First-principles data

* TaMgN₂ (space group #166): WC N(E) within ~0.4 eV of E_F 0.277 states/eV per atom
* AgAuSc (space group #123): HSE06 N(E) within ~0.4 eV of E_F 0.291 states/eV per atom
* WTi₂C₂Si (space group #186): N12 N(E) within ~0.4 eV of E_F 0.369 states/eV per atom
* Al3CuNi2 (space group Imma): LDA N(E) within ~0.4 eV of E_F 0.390 states/eV per atom
* RuWV₂Ta₂ (space group #99): HSE06 N(E) within ~0.4 eV of E_F 0.501 states/eV per atom, highest Gamma-point phonon wavenumber of the calculated cell 323.7 cm-1, energy relative to the composition-weighted average of Ta₄WRu and V₄WRu in their P4/mmm forms 26.99 meV atom⁻¹
* Ta2Nb2Mo3Pt (space group Pmmm): r2SCAN N(E) within ~0.4 eV of E_F 0.622 states/eV per atom, highest Gamma-point phonon wavenumber of the calculated cell 248.1 cm-1, energy relative to the composition-weighted average of Nb₄Mo₃Pt and Ta₄Mo₃Pt in their Pmmm forms 0.512 meV atom⁻¹
* NiCo₃Si₈ (space group #221), under biaxial strain of +3% in the (110) plane: PBEsol N(E) within ~0.4 eV of E_F 0.309 states/eV per atom, E_strained − E_unstrained 21.43 meV atom⁻¹, mean in-plane normal stress in the tension-positive convention 8.164 GPa
* TaAsSe (space group #57): r2SCAN N(E) within ~0.4 eV of E_F 0.500 states/eV per atom, Hill-averaged shear modulus G_H 59.47 GPa, Young's modulus (Voigt–Reuss–Hill average) 154.5 GPa, ν (Hill average) 0.299, polycrystalline P-wave velocity 4.645 km/s, speed of sound (shear waves, polycrystal) 2.489 km/s
* Pt₂CoMo (space group #63): r2SCAN-L N(E) within ~0.4 eV of E_F 1.039 states/eV per atom, degree of spin polarisation around E_F -9.55 %, maximum spin magnetic moment on a single atom 1.455 μ_B
* ordered Zr₀.₅Ti₁.₅Mo₃Cr (space group #160): LDA N(E) within ~0.4 eV of E_F 0.740 states/eV per atom
* CoHf₂ (space group #140): r2SCAN N(E) within ~0.4 eV of E_F 0.918 states/eV per atom, highest Gamma-point phonon wavenumber of the calculated cell 243.2 cm-1
* FeW₃ (space group #166): HISS N(E) within ~0.4 eV of E_F 0.382 states/eV per atom, maximum spin magnetic moment on a single atom 3.150 μ_B
* Sn₄Ge₇Si (space group #156), under biaxial strain of -3% in the (0001) plane: HSE06 N(E) within ~0.4 eV of E_F 0.132 states/eV per atom, mean in-plane normal stress in the tension-positive convention -4.184 GPa
* BaSrFe4P2As2 (space group Amm2): LDA N(E) within ~0.4 eV of E_F 0.715 states/eV per atom
* ZnPtSr₂N (space group #123): MS-B86bl N(E) within ~0.4 eV of E_F 0.601 states/eV per atom
* Sn₃Ge₁₁ (space group #160): AM05 N(E) within ~0.4 eV of E_F 0.064 states/eV per atom
* La2Ni3PdAs4 (space group C222): optB88-vdW N(E) within ~0.4 eV of E_F 0.521 states/eV per atom
* Ta₆CN₅ (space group #162): HSE12 N(E) within ~0.4 eV of E_F 0.198 states/eV per atom
* InTaSe4 (space group P2/c): r2SCAN+D3(BJ)-ATM N(E) within ~0.4 eV of E_F 0.126 states/eV per atom
* ZrMo₃Se₈ (space group #164), constrained to the Hf₃ZrSe₈ lattice: HSE06 N(E) within ~0.4 eV of E_F 0.391 states/eV per atom, degree of spin polarisation around E_F 95.58 %, maximum spin magnetic moment on a single atom 2.092 μ_B
* W₂MoH₃ (space group #63): r2SCAN+SOC N(E) within ~0.4 eV of E_F 0.369 states/eV per atom, energy relative to the composition-weighted average of WH and MoH in their P63/mmc forms 0.919 meV atom⁻¹
* Fe₈B₃C (space group #89): HSE06 N(E) within ~0.4 eV of E_F 0.285 states/eV per atom, degree of spin polarisation around E_F -23.26 %, maximum spin magnetic moment on a single atom 2.991 μ_B
* Sn₄Fe (space group #139): PBEsol N(E) within ~0.4 eV of E_F 0.623 states/eV per atom, Hill-averaged shear modulus G_H 44.64 GPa, Young's modulus (Voigt–Reuss–Hill average) 112.3 GPa, highest Gamma-point phonon wavenumber of the calculated cell 228.8 cm-1, ν (Hill average) 0.258, polycrystalline P-wave velocity 4.178 km/s
* MoTi₃N₂ (space group #74): HSE12+SOC N(E) within ~0.4 eV of E_F 0.400 states/eV per atom